Simulation summary

SnAu3 (space group No. 63) by r2SCAN+SOC -> calculated band gap 0.00 eV